Simulation summary

Within r2SCAN+U, K2Co(H2P2O7)2·2H2O (No. 2) is found to have an energy above hull (E_hull) of 0.0 meV per atom and a ρ_calc of 2.44 g/cc.
La3Sc5O12 (No. 230) was studied in r2SCAN, where its maximum phonon wavenumber equals 715 1/cm, its average phonon frequency ⟨ω⟩ equals 327 1/cm, its equivalent Debye temperature for the first phonon frequency moment equals 627 K, its largest gap in the phonon spectrum equals 46 1/cm, its vibrational zero-point energy equals 60.8 meV per atom and its cv at 298 K equals 0.477 J g⁻¹ K⁻¹.
Mg2Cd2Te3Se (C2) was studied in r2SCAN+rVV10, where its vib. free energy (50 K) equals 24 meV per atom, its vib. free energy (100 K) equals 17 meV per atom, its vib. free energy (200 K) equals -9 meV per atom, its vib. free energy (298 K) equals -47 meV per atom, its vib. free energy (600 K) equals -206 meV per atom and its vib. free energy (1000 K) equals -477 meV per atom.
elpasolite Cs2NaYBr6 (Fm-3m) was studied in r2SCAN+rVV10, where its Y–Br nearest-neighbor distance equals 2.77 angstrom, its Na–Br nearest-neighbor distance equals 2.84 angstrom and its Cs–Br nearest-neighbor distance equals 3.96 angstrom.
SrAl(PO4)2 (P-3m1) was studied in r2SCAN (remark: has imaginary modes; without LO-TO splitting), where its highest optical phonon frequency at Γ equals 1084 1/cm.
Rb2Zr(IO3)6 (No. 148) was studied in r2SCAN, where its frequency ω of the strongest infrared-active mode equals 662 1/cm, its intensity of the strongest infrared line equals 9051 km/mol, its total integrated IR intensity equals 21181 km/mol and its frequency of the highest polar LO mode equals 833 1/cm.
AgZnAl2 (R-3m) was studied in r2SCAN, where its ωp (E ∥ a) equals 8.4 eV and its ħω_p,c equals 5.5 eV.
Ca3(SeO4)(TeO3)2 (P21) (at 300 K) was studied in r2SCAN, where its upper cut-off frequency enclosing 50% of the integrated spectral thermal conductivity κ(ω) for 100 nm grains equals 40 1/cm and its upper cut-off frequency enclosing 90% of the integrated spectral thermal conductivity κ(ω) for 100 nm grains equals 248 1/cm.
Within r2SCAN, Cu3(PO4)2 (No. 2) (at 600 K) is found to have a median phonon group velocity (heat-carrying modes, κ_max direction) of 2.4 km/s and a median relaxation time of heat-carrying phonons along the highest-κ direction of 2.3 ps.
Within r2SCAN with spin–orbit coupling, free carriers (electrons) in CaGeF6 (No. 225) is found to have a thermoelectric power (TEP) at 300 K with doping of 1e+18 per cubic centimetre of -442 μV K⁻¹, a thermoelectric power (TEP) at 300 K with doping of 1e+19 per cubic centimetre of -249 μV K⁻¹, a thermoelectric power (TEP) at 300 K with doping of 1e+20 per cubic centimetre of -89 μV K⁻¹ and a thermoelectric power (TEP) at 300 K with doping of 1e+21 per cubic centimetre of -21 μV K⁻¹.
Within r2SCAN+U, NiS3O9 (No. 9) is found to have a S–O nearest-neighbor distance of 1.43 angstrom and a Ni–O nearest-neighbor distance of 2.00 angstrom.
ZnCoSnO4 (No. 74) (at 600 K) was studied in r2SCAN+U, where its cubic-to-harmonic force ratio in percent at classical thermal displacements equals 23, its four-phonon share of heat-carrying phonon scattering in per cent equals 9 and its percent of lattice heat conduction due to interband phonon tunneling equals 6.
CaBiO3 (No. 146) was studied in r2SCAN (remark: signs depend on the cell's orientation), where its Pockels tensor component r33 equals 4.45 pm/V, its Pockels tensor component r41 equals 3.34 pm/V, its Pockels tensor component r51 equals -1.68 pm/V, its Pockels tensor component r13 equals -0.53 pm/V, its Pockels tensor component r11 equals 0.44 pm/V and its Pockels tensor component r22 equals 0.03 pm/V.
Holes in K2Si4O9 wadeite was studied in HSE06 with spin–orbit coupling, where its thermoelectric power (TEP) at 900 K with doping of 1e+18 per cubic centimetre equals 797 μV K⁻¹, its thermoelectric power (TEP) at 900 K with doping of 1e+19 per cubic centimetre equals 599 μV K⁻¹, its thermoelectric power (TEP) at 900 K with doping of 1e+20 per cubic centimetre equals 400 μV K⁻¹ and its thermoelectric power (TEP) at 900 K with doping of 1e+21 per cubic centimetre equals 202 μV K⁻¹.
ordered MgHf0.5Zr0.5N2 (No. 10) (at 300 K) was studied in r2SCAN, where its phonon thermal conductivity equals 12 W/m-K, its isotopically pure κph equals 13 W/m-K, its lattice thermal conductivity at a grain size of 100 nm equals 7.5 W/m-K, its phonon thermal diffusivity equals 4.4 mm²/s, its constant-volume volumetric heat capacity ρc_v equals 2.79 MJ/(m³ K) and its heat-capacity-weighted anharmonic phonon linewidth as a percentage of frequency equals 2.0.
Within r2SCAN, HfZrO4 (I41/a) (at 300 K) is found to have a lattice thermal conductivity along the a axis within a single 100 nm grain of 3.3 W/m-K, a κL ∥ b (within one 100 nm grain) of 3.3 W/m-K and a phonon thermal conductivity in the c direction inside one 100 nm grain of 2.7 W/m-K.
Within r2SCAN with spin–orbit coupling, free carriers (electrons) in CaCu2O4 (No. 88) (remark: The undoped crystal's own electrons and holes change the coefficient by 10 μV/K or more up to 10¹⁹ per cm³ at 900 K, and the second set's often at heavier doping and lower temperature too. Those values hang on the gap, and on giving electrons and holes the same relaxation time. r2SCAN usually makes a gap too narrow) is found to have a thermoelectric power (TEP) at 900 K with doping of 1e+18 per cubic centimetre of -378 μV K⁻¹, a thermoelectric power (TEP) at 900 K with doping of 1e+19 per cubic centimetre of -497 μV K⁻¹, a thermoelectric power (TEP) at 900 K with doping of 1e+20 per cubic centimetre of -356 μV K⁻¹ and a thermoelectric power (TEP) at 900 K with doping of 1e+21 per cubic centimetre of -164 μV K⁻¹.
Holes in HfS2 (No. 166) was studied in r2SCAN with spin–orbit coupling (remark: The undoped crystal's own electrons and holes change the coefficient by 10 μV/K or more up to 10¹⁸ per cm³ at 900 K, and the second set's often at heavier doping and lower temperature too. Those values hang on the gap, and on giving electrons and holes the same relaxation time. r2SCAN usually makes a gap too narrow. HSE06 gives these bands a gap of 1.75 eV), where its highest power factor normalised by the relaxation time at 300 K equals 16 ×10¹⁰ W/(m K² s), its highest power factor normalised by the relaxation time at 600 K equals 36 ×10¹⁰ W/(m K² s) and its highest power factor normalised by the relaxation time at 900 K equals 61 ×10¹⁰ W/(m K² s).
Within r2SCAN+rVV10, Bi4GeTe7 (P-3m1) (remark: without LO-TO splitting) is found to have a highest optical phonon frequency at Γ of 152 1/cm.
Within r2SCAN+rVV10, RhTeCl (C2/m) is found to have a Cl a-axis RMS displacement at 298 K of 0.115 angstrom, an RMS atomic displacement (Cl, b axis, 298 K) of 0.103 angstrom and a square root of the c-axis mean-square displacement (MSD) of Cl at 298 K of 0.101 angstrom.
stannite CuZn2GaSe4 (No. 121) (at 300 K) was studied in r2SCAN, where its lattice thermal conductivity (κl) along [100] equals 9.1 W/m-K, its LTC along the b-axis equals 9.1 W/m-K and its phonon thermal conductivity parallel to c equals 9.9 W/m-K.
Within r2SCAN with spin–orbit coupling, free carriers (electrons) in TlBS2 (No. 166) is found to have a thermoelectric power (TEP) at 300 K with doping of 1e+18 per cubic centimetre of -594 μV K⁻¹, a thermoelectric power (TEP) at 300 K with doping of 1e+19 per cubic centimetre of -396 μV K⁻¹, a thermoelectric power (TEP) at 300 K with doping of 1e+20 per cubic centimetre of -200 μV K⁻¹ and a thermoelectric power (TEP) at 300 K with doping of 1e+21 per cubic centimetre of -25 μV K⁻¹.
Within r2SCAN and r2SCAN+rVV10, paraelectric SbSI is found to have a frequency of the highest polar LO mode of 331 1/cm.
Cs2NaInCl6 (Fm-3m) was studied in r2SCAN+rVV10, where its cv at 298 K equals 0.388 J g⁻¹ K⁻¹.